Simulation summary

monoclinic Sn₂Pb₃S₅ in C2/m, monoclinic, Sb substitutional on S (site 1 of 3), substitution level 1/15
functional: MS2
remark: doubtful: it includes the strain energy of another functional's geometry
substitution energy: 1.19 eV

ReNbW₂S₈, isolated sheet
functional: DFT (LDA)
formation energy: -1.04 eV/atom